Computed values

compound	case	theory	remark	result
rearranged form of bare monoclinic HfO2(001), then modified (added HCl: 0.9 per nm²)	recoil ejection of HfCl from the surface, collective kick of the HfCl unit (shared ligands in) along the surface normal, outward, 5 Hf–O and 1 Cl–Hf bonds to the surface, Hf at −1.97 Å relative to the highest atom, 1.06 nm² cell, 0 K	r2SCAN+rVV10 on r2SCAN geometries	not checked against measurements	frozen-atom removal energy (to take neutral HfCl far away with every atom frozen) 21.41 eV
H/Si(100)-(2×1) (1 H per dimer atom) + HCl (5.1 nm⁻²)	recoil ejection of H from the surface, H knocked outward at 0° to the surface normal, starting 1.55 Å below the highest atom, 1 H-Si bond to the substrate, 1.18 nm² supercell at 0 K	r2SCAN+rVV10 on r2SCAN geometries	the same calculation in r2SCAN missed its lab check on differences between elements' cohesive energies	frozen-atom removal energy (to take neutral H far away with every atom frozen) 3.82 eV
fluorinated MgO(111), with 13.1 bridging F per nm²	recoil ejection of Mg from the surface, kick along the outward normal to the Mg atom, which has 3 Mg-O and 3 Mg-F bonds to the surface and lies 0.96 Å below the highest atom, 0.91 nm² cell at 0 K	RPBE on r2SCAN geometries	not checked against measurements	frozen-atom removal energy (to take neutral Mg far away with every atom frozen) 10.70 eV
clean Al(100) + 18.9 Cl/nm²	recoil ejection of AlCl2 from the surface, entire AlCl2 fragment knocked perpendicularly away from the surface, initially held by 2 Al–Cl bonds with its Al atom 1.30 Å lower than the highest atom, lateral cell area 1.27 nm², 0 K	r2SCAN	this method missed its lab check on differences between elements' cohesive energies	frozen-atom removal energy (to take neutral AlCl2 far away with every atom frozen) 2.40 eV